With r²SCAN on HSE06 geometries, we obtain for a pair made of a sulfur substitutional on carbon and a silicon vacancy defect in 4H-SiC (4H polytype, charge -1, spin 1/2, on the hexagonal site of C and the quasi-cubic site of Si, about C1 symmetry, nucleus: C with 3 Si at 1.84 to 1.85 Å, with the most spin) (remark: in a test radical the isotropic part was over 25% off the all-electron value) an isotropic HFCC for ¹³C of 153 MHz and a dipolar ¹³C hyperfine coupling constant T (A∥ = a_iso + 2T) of 62.3 MHz.